Calculated properties

orthorhombic Ag₂SiS₃(100) (Cmc2₁) (17.1 Å thick film) was studied in LAK, where its electron affinity χ equals 3.58 eV.

Within r²SCAN+D3(BJ)+SOC, the neutral Sr vacancy in tetragonal Sr-Au-Zn-Sn compound SrAuZn₂Sn (I4mm) (25-atom host supercell, chemical potentials taken from the elemental phases) is found to have a defect formation enthalpy ΔHf of 3.73 eV.

orthorhombic Fe-Co-Pd compound FeCo₃Pd₃(010) (Imm2) (7.1 Å thick film) was studied in GGA-PBEsol, where its theoretical VBM–CBM gap equals 0.00 eV.

tetragonal Nb-W-Mo compound NbWMo₃ (I4mm) was studied in r²SCAN+SOC (remark: doubtful: it includes the strain energy of another functional's geometry), where its ΔHf equals -0.05 eV per atom.

Within mBEEF, hexagonal Pd-Sn compound Pd₂Sn₃ (P6₃/mmc) is found to have a V/N of 21.0 A^3/atom.

Within HSE12s, neutral antisite Zn on the Sc sublattice in tetragonal Mg-Sc-Zn compound MgSc₂Zn (P4/mmm) (simulation box of 32 atoms) is found to have a D(E) averaged from about 0.4 eV below to about 0.4 eV above EF of 0.652 states/eV per atom.

CaMgLa4Se3S3 (P2/m) was studied in HSE (remark: doubtful: it includes the strain energy of another functional's geometry), where its ΔHf equals -2.07 eV per atom.

Within GGA-PBEsol, Gd on the Ca site in orthorhombic ZrCaO₃ (Pnma) (1/8 substitution) (remark: doubtful) is found to have a total spin moment ms of the cell of 6.271 Bohr magnetons and a max. atomic spin moment ms of 6.662 Bohr magnetons.

Within r²SCAN+SOC, the (110) surface of IrRhIn2 (Fm-3m) (4.5 Å film) (remark: doubtful) is found to have a D(E) averaged from about 0.2 eV below to about 0.2 eV above EF of 0.823 states/eV per atom.

A 2D sheet of BiSbTe₂Se was studied in r²SCAN, where its theoretical VBM–CBM gap equals 0.88 eV.

The neutral Pd vacancy in orthorhombic Sr-Pd-Zn compound Sr₂Pd₄Zn₅ (Fmmm) (simulation box of 33 atoms) was studied in SCAN+rVV10, where its D(E) averaged from about 0.4 eV below to about 0.4 eV above EF equals 0.351 states/eV per atom.

Within LDA, a neutral As vacancy (site 3 of 4) in In2Ga3PAs4 (Cm) (30-atom cell) is found to have a theoretical widest DOS gap near the Fermi level EF of 0.460 eV and a theoretical energy gap between occupied and unoccupied states of 0.000 eV.